{"formula": "rhombohedral Y2C3N6", "sg": "R-3c, #167", "xc": "BEEF-vdW", "computed band gap [eV]": 4.05}